DFT results

gaseous Hf(NHMe)(OMe)2, name: dimethoxo(methylamido)hafnium; ωB97M-V//ωB97X-D3(BJ) (remark: not checked against measurements); EA_adiab 0.25 eV
gaseous TiCl2(NH3), name: amminedichlorotitanium; B2GP-PLYP-D3(BJ)//ωB97X-D3(BJ) (remark: not checked against measurements; a ground state's spin is unsure); EA_adiab 0.43 eV; anion vertical detachment energy 0.48 eV
gaseous TiBr2, name: titanium dibromide; ωB97M-V//ωB97X-D3(BJ) (remark: not checked against measurements; a ground state's spin is unsure); EA_adiab 1.41 eV; anion vertical detachment energy 1.58 eV
gaseous Ga(OAc), name: (acetato)gallium; CCSD(T)//ωB97X-D3(BJ) (remark: not checked against measurements; more diffuse functions might bind the anion more; the ion is at best metastable); EA_adiab -0.01 eV; anion vertical detachment energy 0.19 eV
gaseous SnMe2(NH2)2, name: diamidodimethyltin; PBE0-D3(BJ)//ωB97X-D3(BJ) (remark: not checked against measurements; the ion is at best metastable); EA_adiab -0.31 eV; anion vertical detachment energy 0.84 eV
gaseous Hthd, name: 2,2,6,6-tetramethyl-3,5-heptanedione (enol); B2GP-PLYP-D3(BJ)//ωB97X-D3(BJ) (remark: more diffuse functions might bind the anion more; the ion is at best metastable; a dipole-bound anion wouldn't show in this basis); EA_adiab -0.06 eV
gaseous C10H15 (SMILES [CH2]C1=C(C)C(C)C(C)=C1C); ωB97M-V//ωB97X-D3(BJ) (remark: not checked against measurements); EA_adiab 0.46 eV
gaseous nacnac, name: the neutral radical of the N,N'-dimethyl-2,4-pentanediiminato ligand; PBE0-D3(BJ)//ωB97X-D3(BJ) (remark: this method's mean absolute error is over its lab check's limit); EA_adiab 1.65 eV
gaseous AlMe2(iBu), name: isobutyldimethylaluminium; PBE0-D3(BJ)//ωB97X-D3(BJ) (remark: not checked against measurements; the ion is at best metastable); EA_adiab 0.05 eV; anion vertical detachment energy 0.75 eV
gaseous SiH2F2, name: difluorosilane; B2GP-PLYP-D3(BJ)//ωB97X-D3(BJ) (remark: the ion is at best metastable); EA_adiab -0.90 eV
gaseous CuCp(NMe3), name: (cyclopentadienyl)(trimethylamine)copper; B2GP-PLYP-D3(BJ)//ωB97X-D3(BJ) (remark: not checked against measurements; the ion is at best metastable; a dipole-bound anion wouldn't show in this basis); adiabatic electron affinity (anion is a weakly bound complex of fragments) -0.70 eV
gaseous Co(C2H4)2, name: bis(ethylene)cobalt; ωB97M-V//ωB97X-D3(BJ) (remark: not checked against measurements; spin-contaminated); EA_adiab 0.26 eV; anion vertical detachment energy 0.76 eV